{"compound": "Zr₅TiZn₆ (010) surface", "space_group": "Cmmm", "system": "20.7 Å thick film", "method": "r²SCAN", "mean distance to the nearest neighbour [Å]": 2.801, "distance between the film's outermost nuclei [Å]": 18.73, "shortest distance between two atoms [Å]": 2.744}
{"compound": "IrAl₃ (0001) surface", "space_group": "P6₃/mmc", "system": "3.9 Å thick film", "method": "r²SCAN", "mean distance to the nearest neighbour [Å]": 2.482, "distance between the film's outermost nuclei [Å]": 2.498, "shortest distance between two atoms [Å]": 2.465}
{"compound": "Ir₂B₃ (101̄0) surface", "space_group": "P6₃/mmc", "system": "5.4 Å thick film", "method": "r²SCAN", "mean distance to the nearest neighbour [Å]": 2.012, "distance between the film's outermost nuclei [Å]": 3.503, "shortest distance between two atoms [Å]": 1.851}
{"compound": "Mg₃Hf₃Zr (0001) surface", "space_group": "P6₃/m", "system": "9.9 Å thick film", "method": "r²SCAN", "mean distance to the nearest neighbour [Å]": 3.010, "distance between the film's outermost nuclei [Å]": 7.738, "shortest distance between two atoms [Å]": 2.946}
{"compound": "Ni₆SnTe₂ (100) surface", "space_group": "I4mm", "system": "3.7 Å thick film", "method": "r²SCAN", "mean distance to the nearest neighbour [Å]": 2.423, "distance between the film's outermost nuclei [Å]": 3.284, "shortest distance between two atoms [Å]": 2.299}
{"compound": "Ba₂Ag₂AsSb (112̄0) surface", "space_group": "P6̄m2", "system": "4.7 Å thick film", "method": "r²SCAN", "mean distance to the nearest neighbour [Å]": 2.835, "distance between the film's outermost nuclei [Å]": 2.690, "shortest distance between two atoms [Å]": 2.551}
{"compound": "Ba2TiS3Se", "space_group": "Immm", "system": "(010) surface, 7.3 Å film", "method": "r²SCAN", "mean distance to the nearest neighbour [Å]": 2.645, "distance between the film's outermost nuclei [Å]": 5.460, "shortest distance between two atoms [Å]": 2.374}
{"compound": "V₂WSi₂", "system": "(100) thin film, ≈10-Å-thick layer with the outermost V substituted by Nb, indices in the ordered crystal's lattice basis", "method": "GGA-PBEsol", "mean distance to the nearest neighbour [Å]": 2.459, "height between the outermost atoms [Å]": 8.453, "distance from a replaced site to the nearest atom of the rest of the film [Å]": 2.509}
{"compound": "MgRhCuSn (110) surface", "space_group": "F4̄3m", "system": "11.1 Å thick film", "method": "r²SCAN", "mean distance to the nearest neighbour [Å]": 2.659, "distance between the film's outermost nuclei [Å]": 9.270, "shortest distance between two atoms [Å]": 2.570}
{"compound": "Ni₃Al (0001) surface", "space_group": "P6₃/mmc", "system": "8.1 Å thick film", "method": "GGA-PBEsol", "mean distance to the nearest neighbour [Å]": 2.449, "distance between the film's outermost nuclei [Å]": 6.130, "shortest distance between two atoms [Å]": 2.437}
{"compound": "Y₃Ni₂Si₂ (010) surface", "space_group": "Immm", "system": "6.1 Å thick film", "method": "r²SCAN", "mean distance to the nearest neighbour [Å]": 2.524, "distance between the film's outermost nuclei [Å]": 4.116, "shortest distance between two atoms [Å]": 2.253}
{"compound": "V-phase Sc₂AlSi₂ (100) surface", "system": "13.1 Å thick film", "method": "r²SCAN", "mean distance to the nearest neighbour [Å]": 2.550, "distance between the film's outermost nuclei [Å]": 11.88, "shortest distance between two atoms [Å]": 2.342}
{"compound": "BaZn₂Sb₂ (112̄0) surface", "space_group": "P3̄m1", "system": "6.8 Å thick film", "method": "r²SCAN", "mean distance to the nearest neighbour [Å]": 2.809, "distance between the film's outermost nuclei [Å]": 4.859, "shortest distance between two atoms [Å]": 2.630}
{"compound": "VRu₃ (111) surface", "space_group": "Pm3̄m", "system": "10.8 Å thick film", "method": "r²SCAN", "mean distance to the nearest neighbour [Å]": 2.569, "distance between the film's outermost nuclei [Å]": 8.601, "shortest distance between two atoms [Å]": 2.495}
{"compound": "VWRu", "system": "(100) thin film, ca. 8 Å thick, outermost ruthenium exchanged for nickel", "method": "GGA-PBEsol", "mean distance to the nearest neighbour [Å]": 2.453, "height between the outermost atoms [Å]": 5.874, "distance from a replaced site to the nearest atom of the rest of the film [Å]": 2.378}
{"compound": "K₃In₂Br₅ (110) surface", "space_group": "I4/mmm", "system": "6.5 Å thick film", "method": "HSE06", "mean distance to the nearest neighbour [Å]": 3.158, "distance between the film's outermost nuclei [Å]": 3.377, "shortest distance between two atoms [Å]": 3.025}
{"compound": "MgScHf", "system": "(100) film, about 8 Å thick, with Zn for the outermost Mg", "method": "GGA-PBEsol", "mean distance to the nearest neighbour [Å]": 2.898, "height between the outermost atoms [Å]": 6.423, "distance from a replaced site to the nearest atom of the rest of the film [Å]": 2.821}
{"compound": "TaRu₅ (101̄0) surface", "space_group": "P6̄2m", "system": "12.3 Å thick film", "method": "r²SCAN", "mean distance to the nearest neighbour [Å]": 2.610, "distance between the film's outermost nuclei [Å]": 10.88, "shortest distance between two atoms [Å]": 2.488}
{"compound": "L10 PdCd (110) surface", "system": "10.6 Å thick film", "method": "r²SCAN", "mean distance to the nearest neighbour [Å]": 2.794, "distance between the film's outermost nuclei [Å]": 8.833, "shortest distance between two atoms [Å]": 2.737}
{"compound": "RbMnSe2", "space_group": "I-4m2", "system": "(100) surface, 7.9 Å film", "method": "GGA-PBEsol", "mean distance to the nearest neighbour [Å]": 2.634, "distance between the film's outermost nuclei [Å]": 7.187, "shortest distance between two atoms [Å]": 2.266}
{"compound": "ZrPdIn₂", "system": "(001) thin film, ≈10-Å-thick layer with the outermost In substituted by Tl, indices in the ordered crystal's lattice basis", "method": "GGA-PBEsol", "mean distance to the nearest neighbour [Å]": 2.791, "height between the outermost atoms [Å]": 10.09, "distance from a replaced site to the nearest atom of the rest of the film [Å]": 3.050}
{"compound": "Cr2CoB2", "space_group": "P4/mbm", "system": "(101) surface, 7.8 Å film", "method": "r²SCAN", "mean distance to the nearest neighbour [Å]": 1.998, "distance between the film's outermost nuclei [Å]": 7.346, "shortest distance between two atoms [Å]": 1.732}
{"compound": "Hf₂AsP (112̄0) surface", "space_group": "R3m", "system": "9.1 Å thick film", "method": "r²SCAN", "mean distance to the nearest neighbour [Å]": 2.538, "distance between the film's outermost nuclei [Å]": 7.716, "shortest distance between two atoms [Å]": 2.427}
{"compound": "Mn₂FePtNi₂ (110) surface", "space_group": "P4mm", "system": "7.7 Å thick film", "method": "r²SCAN", "mean distance to the nearest neighbour [Å]": 2.472, "distance between the film's outermost nuclei [Å]": 6.364, "shortest distance between two atoms [Å]": 2.370}